DFT results

Crystal & Symmetry & Theory & Crystal density [g/cc] & Energy relative to the most stable decomposition products [meV atom⁻¹] & E_coh per atom [eV atom⁻¹] & observed \\
\hline
TaSbO4 & Pnna & r²SCAN & 7.42 & -34 & 6.07 & TaSbO4 (stibiotantalite, Pna21): density = 7.5 g/cm³ (single crystal, specific gravity) \\